We ran harmonic transition-state theory on RPBE//rev-vdW-DF2 on the reaction cyclo[C(CHC)CH(O)CCHCHCH]* + O* → cyclo[C(CHC)CCHCHCCH(O)]* + OH* on Ru(10-15) and found that its log10(kf/s⁻¹) at 200 °C, per site at unit coverages is -5.0, its log10(kf/s⁻¹) at 300 °C, per site at unit coverages is -1.9, its log10(kf/s⁻¹) at 400 °C, per site at unit coverages is 0.4 and its 300 °C reverse rate constant per site at unit coverages, log10(k/s⁻¹) is 1.5.
When the loss of one H atom from adsorbed CH3C(O)2CHC(CH3)O to the Mo(110) surface, leaving CH3C(O)2CHC(CH2)O* and H* is calculated with harmonic transition-state theory on rev-vdW-DF2 (remark: this method missed its lab check on barriers), the log10 of the rate constant of the forward reaction in s⁻¹ at 200 °C is 9.1, the log10 of the rate constant of the forward reaction in s⁻¹ at 300 °C is 9.8, the log10 of the rate constant of the forward reaction in s⁻¹ at 400 °C is 10.2 and the 300 °C reverse rate constant per site at unit coverages, log10(k/s⁻¹) is 4.8.